Compound & Symmetry & Case & Method & Remark & Result \\
\hline
HgCdSe2 & Cm & using the HgCdS2 cell parameters & r2SCAN0 & - & calculated smallest direct gap 1.837 eV \\
Li2PbGeS3Se & Cm & +2% biaxial strain in the (010) plane, other dimensions held & DFT-HSE06 & - & calculated smallest direct gap 3.018 eV \\
Zr2InAl & P4/mmm & - & PET-OMAD-S (machine-learned potential) & - & elastic tensor component C44 81.55 GPa; Voigt-Reuss-Hill Poisson ratio ν_VRH 0.273; isotropic aggregate V_P 5.130 km s⁻¹; polycrystalline shear wave velocity 2.868 km s⁻¹; Debye temperature from elastic constants 350.3 K \\
RbNa2CuO2 & I4mm & using the KNa2CuO2 cell parameters & HSE06+BSE & - & binding energy of the first direct exciton 1.510 eV \\
AsSeBr & R3m & using the SbSeBr cell parameters & rev-vdW-DF2 & - & mean NN distance 2.767 Å; mean As-site bond distance (CN = 6) 2.802 Å \\
NaYBi2O6 & R3 & - & DD-RSH-CAM & - & calculated band gap 2.2 eV \\
4H-copper & P6_3/mmc & - & DFT (LDA) & - & average DOS within approximately ±0.2 eV of the Fermi level 0.303 states/eV per atom; E − E_fcc 2.68 meV/atom \\
Fe7Ni & R-3m & - & SevenNet-l3i5 (machine-learned potential) & without LO-TO splitting & highest Γ-point phonon frequency 258 1/cm \\
TlLiCa3O4 & Cm & - & r2SCAN+D4 & - & calculated band gap 2.6 eV \\
InGaAl4N3P3 & Cm & +1.5% uniaxial strain parallel to [100] & r2SCAN0+SOC & - & calculated band gap 1.8 eV \\
SnGe & P3m1 & +1.5% biaxial strain in the (11-20) plane, other dimensions held & HISS & - & strain energy per atom 6.412 meV/atom; mean biaxial stress (tension positive) 2.372 GPa \\
Ga2Al5P4Sb3 & R3m & +3% equibiaxial strain in (11-20) & r2SCAN+rVV10 & - & cell volume per atom 25 Å3/atom \\
MgCdZnO3 & P-3m1 & -3% uniaxial strain along [0001] & r2SCAN-L & - & calculated smallest direct gap 1.458 eV \\
Hf3TiO8 & C2/m & - & DFT-HSE06 & - & calculated smallest direct gap 4.192 eV \\
WPd6Zn & P4/mmm & - & DFT-r2SCAN & - & cell volume per atom 15 Å3/atom \\
GaAl5N6 & P3m1 & -1% uniaxial strain parallel to [0001] & DFT-r2SCAN & - & calculated smallest direct gap 3.909 eV \\
Sc3S2 & R-3m & strained +4.5% in shear between [11-20] and [0001] & DFT-HSE06 & - & calculated band gap 0.0 eV \\
La4SeO3 & Pm-3m & - & optPBE-vdW & - & average DOS within approximately ±0.4 eV of the Fermi level 0.577 states/eV per atom; G_VRH 52.52 GPa; modulus of elasticity (Hill average) 133.6 GPa; highest Γ-point phonon frequency of the simulation cell 302.1 1/cm; ΔE_mix vs. Fm-3m LaSe and Fm-3m LaO 334.6 meV/atom; Voigt-Reuss-Hill Poisson ratio ν_VRH 0.272 \\
Ga4AlN4As & I-4m2 & at 5 GPa & DFT-HSE06 & - & average DOS within approximately ±0.2 eV of the Fermi level 0.049 states/eV per atom \\
CaYPtGa & Amm2 & - & DFT-r2SCAN & - & cell volume per atom 24 Å3/atom \\
LiTaN2 & I-42d & - & DFT-r2SCAN & - & calculated band gap 2.3 eV \\
CdZr3N4 & I4/mmm & - & r2SCAN+D3(BJ)+SOC & - & cell volume per atom 12 Å3/atom \\
MnPtF6 & R-3 & +1% uniaxial strain along [11-20] & DFT-r2SCAN & - & highest Γ-point phonon frequency of the simulation cell 587.7 1/cm; highest spin magnetic moment among all atomic sites 4.249 μB; strain energy per atom 0.103 meV/atom; axial stress under uniaxial loading (tensile positive) 0.265 GPa \\
RbKTl2Br2Cl2 & P2/m & - & mBEEF & doubtful & orientationally averaged effective hole mass (harmonic average) 1.458 m_0 \\